Calculated properties

Calculations on a germanium-on-indium substitution in cubic InNi4U [F-43m] (1 in 4) with GGA-PBEsol yield an electronic DOS in a window of about ±0.4 eV centered on the Fermi energy of 1.515 states/eV per atom and a largest atomic spin magnetic moment of 0.652 μB.

Calculations on a neutral aluminum vacancy in triclinic AlCo3Si5 [P-1] (36-atom cell) with vdW-DF3-opt1 yield an electronic DOS in a window of about ±0.4 eV centered on the Fermi energy of 0.504 states/eV per atom.